Simulation summary

PET-MAD-S 1.6 (machine-learned potential) gives ZrTi3Si4 (Pm) (-1.2% biaxial strain in the (100) plane) a strain energy of 4.210 meV per atom and an avg. in-plane stress (+ = tension) of -3.693 GPa.
revPBE predicts that Pd2Si (P63/mmc) has a N(E) within ~0.2 eV of EF of 0.437 states/eV per atom.